Simulation summary

RbTl(H2PO4)2 (P21); r2SCAN; avg. Bader charge (Rb): 0.91 e; avg. Bader charge (Tl): 0.86 e; avg. Bader charge (H): 0.67 e; avg. Bader charge (P): 3.87 e; avg. Bader charge (O): -1.52 e
V₃Ti₃N (Fd3̄m); r2SCAN; avg. Bader charge (Ti): 1.12 e; avg. Bader charge (V): -0.49 e; avg. Bader charge (N): -1.89 e
Cs₂CaAg₂(SCN)₆·2H₂O (P2₁/c); r²SCAN+rVV10; avg. Bader charge (Cs): 0.88 e; avg. Bader charge (Ag): 0.46 e; avg. Bader charge (Ca): 1.67 e; avg. Bader charge (C): 0.54 e; avg. Bader charge (O): -1.27 e; avg. Bader charge (N): -1.43 e
Li₃FrI₄ (Pm); r²SCAN+rVV10; avg. Bader charge (Fr): 0.82 e; avg. Bader charge (Li): 0.89 e; avg. Bader charge (I): -0.88 e
InAgSrBa (Amm2); r2SCAN; avg. Bader charge (Ba): 1.12 e; avg. Bader charge (Sr): 1.27 e; avg. Bader charge (Ag): -1.19 e; avg. Bader charge (In): -1.21 e
Al₂Ni₅Si (Pbam); r2SCAN; avg. Bader charge (Ni): -0.88 e; avg. Bader charge (Al): 2.02 e; avg. Bader charge (Si): 0.34 e
Sn₂Bi₂S₅ (P3̄m1); r²SCAN+rVV10; avg. Bader charge (Bi): 1.30 e; avg. Bader charge (Sn): 1.08 e; avg. Bader charge (S): -0.95 e
Zr6Rh5Pd (Immm); r2SCAN; avg. Bader charge (Zr): 1.57 e; avg. Bader charge (Rh): -1.60 e; avg. Bader charge (Pd): -1.45 e
AgNi₉Ta₂ (P4/mmm); r2SCAN; avg. Bader charge (Ta): 1.35 e; avg. Bader charge (Ni): -0.28 e; avg. Bader charge (Ag): -0.17 e
C8H7CuIN3 (P-1); r²SCAN+rVV10; avg. Bader charge (Cu): 0.62 e; avg. Bader charge (C): 0.36 e; avg. Bader charge (N): -1.31 e; avg. Bader charge (H): 0.15 e; avg. Bader charge (I): -0.60 e
SnSc₂LiO (P4/mmm); r2SCAN; avg. Bader charge (Li): 0.87 e; avg. Bader charge (Sc): 1.49 e; avg. Bader charge (Sn): -2.27 e; avg. Bader charge (O): -1.58 e
La2Fe2Ge2N (C2/m); r2SCAN; avg. Bader charge (La): 1.55 e; avg. Bader charge (Fe): 0.37 e; avg. Bader charge (Ge): -1.13 e; avg. Bader charge (N): -1.59 e
Zn₃Ti₂Zr₃ (Immm); r2SCAN; avg. Bader charge (Zr): 0.87 e; avg. Bader charge (Ti): 0.52 e; avg. Bader charge (Zn): -1.22 e
Ag₅Y₄Sr (P4/mmm); r2SCAN; avg. Bader charge (Sr): 1.26 e; avg. Bader charge (Y): 1.60 e; avg. Bader charge (Ag): -1.53 e
AlInY (P6̄m2); r2SCAN; avg. Bader charge (Y): 1.44 e; avg. Bader charge (In): -1.56 e; avg. Bader charge (Al): 0.12 e
Ru₅FeTi₆ (Immm); r2SCAN; avg. Bader charge (Ti): 1.43 e; avg. Bader charge (Fe): -1.00 e; avg. Bader charge (Ru): -1.51 e